Simulation summary

Compound	System	Theory	Remark	Result
V_Ge near the SiO₂/Si₀.₇₅Ge₀.₂₅(110) interface with Si₀.₇₅Ge₀.₂₅ coherently strained to Si	z = 2.9 Å into Si₀.₇₅Ge₀.₂₅, with z = 0 at interface 1, site surrounded by 1 Ge and 3 Si nearest neighbours	HISS	one site in one model; one charge is only metastable; the defect moves or rebonds away from this site; not converged with the cell's size; the same calculation in HSE06 missed its lab check	ε(+2/0) − E_VBM, Si₀.₇₅Ge₀.₂₅ -0.03 eV; ε(-2/-3) − E_VBM, Si₀.₇₅Ge₀.₂₅ 1.62 eV
W on Si's site near the interface of pseudomorphic Si0.75Ge0.25 on Si(001)	2.1 Å into the Si0.75Ge0.25 from interface 1, at a site bonded to 4 Si	TASK	one site in one model	ε(0/-1) − E_VBM, Si₀.₇₅Ge₀.₂₅ 0.77 eV
Ge vacancy near the interface of a HfO₂/SiO₂ bilayer on Si₀.₇₅Ge₀.₂₅(001) strained to match Si	distance 1.7 Å into Si₀.₇₅Ge₀.₂₅ from interface 4, (001) lower face of Si₀.₇₅Ge₀.₂₅ meeting SiO₂, site coordinated by 4 Si	HSE06 hybrid DFT	one site in one model; one charge is only metastable; the defect moves or rebonds away from this site; its rebonding leaves an atom further out short of a bond; not converged with the cell's size; this method missed its lab check	ε(+2/+1) − E_VBM, Si₀.₇₅Ge₀.₂₅ -0.24 eV; (+2/+1) charge transition level below the CBM of Si₀.₇₅Ge₀.₂₅ 1.15 eV; (+2/+1) charge transition level above the a-HfO₂ VBM 3.26 eV; E_CBM(a-HfO₂) − ε(+2/+1) 2.30 eV; (+2/+1) charge transition level above the a-SiO₂ VBM 3.83 eV; E_CBM(a-SiO₂) − ε(+2/+1) 3.65 eV